- CaSn(BO3)2 in R-3, (10-14) surface, ending in O over O and B, from the bulk band edges: r²SCAN electron affinity (EA) 2.71 eV
- trigonal Ba3ZnTa2O9 in No. 164, (10-11) facet, outermost layer half a layer of ZnO2, subsurface BaO, from the bulk band edges: HSE06 electron affinity (EA) 1.39 eV
- monoclinic Cu2ZnSiTe2S2 in No. 5, (110) facet, outermost layer half a layer of Zn, subsurface Te, from the bulk band edges: HSE06 electron affinity (EA) 3.14 eV
- Ag2CdSiTe4 in I-42m, (112) surface, ending in 2 Te over Te, from the bulk band edges: r²SCAN+rVV10 electron affinity (EA) 4.68 eV
- Lu2Si2O7 in C2/m, (111) surface, ending in O over LuO, from the bulk band edges: r²SCAN electron affinity (EA) 1.44 eV
- monoclinic GdY15O24 in No. 5, (001) facet, outermost layer YO3, subsurface 2 Y, from the bulk band edges: r²SCAN electron affinity (EA) 0.53 eV
- Ag2GaBS4 in I-4, (110) surface, ending in S over AgGa, from the bulk band edges: r²SCAN electron affinity (EA) 3.78 eV
- tetragonal Be2SnSiP4 in No. 82, (110) facet, outermost layer BeSnP2, subsurface P, from the bulk band edges: HSE06 electron affinity (EA) 3.99 eV
- brownmillerite Sr2ScGaO5, (110) facet, outermost layer half a layer of Sc, subsurface SrO, from the bulk band edges: r²SCAN electron affinity (EA) 0.24 eV
- triclinic C6H8Li2O4 in No. 2, (001) facet, outermost layer H, subsurface H and 2 H, from the bulk band edges: HSE06 electron affinity (EA) 0.16 eV
- wurtzite-derived Mg2SbN3 in Cmc21, (100) surface, ending in Mg over N, from the bulk band edges: HSE06 electron affinity (EA) 2.81 eV
- tetragonal BeCdGe2As4 in No. 82, (001) facet, outermost layer half a layer of As, subsurface CdGe, from the bulk band edges: HSE06 electron affinity (EA) 4.23 eV
- triclinic Gd3BiO7 in No. 2, (010) facet, outermost layer O, subsurface O and 2 O, from the bulk band edges: r²SCAN electron affinity (EA) 4.20 eV
- Ba4P2O in I4/mmm, (112) surface, ending in half a plane of O over P, from the bulk band edges: r²SCAN+rVV10 electron affinity (EA) 2.24 eV
- monoclinic CsCu2Sc3Te6 in No. 12, (710) facet, outermost layer CuTe, subsurface CsSc3Te4, from the bulk band edges: HSE06 electron affinity (EA) 4.01 eV
- Cu2MgO4 in I41/a, (211) surface, ending in Cu over O, from the bulk band edges: HSE06 electron affinity (EA) 5.88 eV
- monoclinic C14H10AgN5O3S2 in No. 13, (001) facet, outermost layer H, subsurface N, from the bulk band edges: HSE06 electron affinity (EA) 3.33 eV
- InAl3Sb4 in P-43m, (210) surface, ending in Sb over InAl, from the bulk band edges: r²SCAN+rVV10 electron affinity (EA) 3.42 eV
- LaCO in C2/m, (11-1) surface, ending in O over C, from the bulk band edges: r²SCAN electron affinity (EA) 2.30 eV
- monoclinic Fe2O(SO4)2 in No. 12, (10-1) facet, outermost layer O, subsurface FeO2, from the bulk band edges: r²SCAN+U electron affinity (EA) 5.09 eV
- half-Heusler ThPtSn, (110) facet, outermost layer ThPtSn, subsurface ThPtSn, from the bulk band edges: r²SCAN electron affinity (EA) 3.08 eV
- orthorhombic Y2TiO5 in No. 62, (210) facet, outermost layer 4 O, subsurface O, from the bulk band edges: r²SCAN electron affinity (EA) 2.70 eV
- Sr2GeO4 in Fddd, (111) surface, ending in Sr over O, from the bulk band edges: HSE06 electron affinity (EA) -0.68 eV
- monoclinic Cu2(AsO4)Cl in No. 11, (100) facet, outermost layer half a layer of Cu, subsurface Cl, from the bulk band edges: HSE06 electron affinity (EA) 4.70 eV
- rhombohedral Sn3(PO4)F3 in No. 146, (11-20) facet, outermost layer F, subsurface Sn, from the bulk band edges: r²SCAN electron affinity (EA) 2.23 eV
- monoclinic FeMoO4 in No. 13, (010) facet, outermost layer 2 O, subsurface Mo, from the bulk band edges: HSE06 electron affinity (EA) 5.57 eV
- monoclinic Ba3SrCa2Te6 in No. 12, (512) facet, outermost layer Ba2SrCaTe4 (out of Ba3SrCa2Te6), subsurface Ba3SrCa2Te6, from the bulk band edges: r²SCAN+rVV10 electron affinity (EA) 2.71 eV
- TiO2-II, (110) facet, outermost layer O, subsurface Ti, from the bulk band edges: HSE06 electron affinity (EA) 4.16 eV; vs experiment: TiO2 (phase not stated): electron affinity = 4.8 eV (single crystal, (110) face, derived from measured work function minus bulk Fermi level depth, UPS and conductivity)
- monoclinic LaGeS3 in No. 14, (010) facet, outermost layer half a layer of S, subsurface half a layer of S, La, Ge, S, S, Ge, La and 2 S, from the bulk band edges: HSE06 electron affinity (EA) 3.63 eV
- orthorhombic K2CdPb in No. 63, (100) facet, outermost layer K, subsurface CdPb, from the bulk band edges: HSE06 electron affinity (EA) 1.88 eV
- Sn2IF3 in Cmcm, (100) surface, ending in half a plane of Sn2IF3 over Sn2IF3, from the bulk band edges: r²SCAN electron affinity (EA) 2.78 eV
- monoclinic BaLaBi2S6 in No. 14, (011) facet, outermost layer S, subsurface S, from the bulk band edges: r²SCAN+rVV10 electron affinity (EA) 4.04 eV